Simulation summary

| crystal | system | functional | remark | result |
|---|---|---|---|---|
| M-phase (P21/c) Hf₀.₅Zr₀.₅O₂ (-101) film with 6 layers of metal ions and vacuum on both sides | Hf and Zr in alternate planes, bare | r2SCAN+rVV10 | not checked against measurements | mean bond length of O bound to 2 cations (at the surface) 2.00 Å; mean Bader charge of O bound to 2 cations (at the surface) -1.28 e; mean bond length of O bound to 3 cations (at the surface) 2.10 Å; mean Bader charge of O bound to 3 cations (at the surface) -1.30 e |
| unsupported 6-cation-layer (001) slab cleaved from ferroelectric o-HfO₂ (Pca21) | polar axis c, at -1.5% biaxial strain, with 1 × (OH⁻ added on the positive face and H⁺ added on the negative face) per 25 Å² cell | r2SCAN+rVV10 | not checked against measurements | mean bond length of O bound to 2 cations (at the polarization's negative face) 2.00 Å; mean Bader charge of O bound to 2 cations (at the polarization's negative face) -1.25 e; mean bond length of O bound to 3 cations (at the polarization's negative face) 2.15 Å; mean Bader charge of O bound to 3 cations (at the polarization's negative face) -1.35 e; mean bond length of OH bound to 2 cations (at the polarization's negative face) 2.16 Å; mean Bader charge of OH bound to 2 cations (at the polarization's negative face) -0.68 e |
| M-phase (P21/c) ZrO₂ (011) film with 5 layers of metal ions and vacuum on both sides | bare | r2SCAN+rVV10 | not checked against measurements | mean bond length of O bound to 2 cations (at the face with the lower vacuum level) 1.99 Å; mean Bader charge of O bound to 2 cations (at the face with the lower vacuum level) -1.22 e; mean bond length of O bound to 3 cations (at the face with the lower vacuum level) 2.14 Å; mean Bader charge of O bound to 3 cations (at the face with the lower vacuum level) -1.33 e |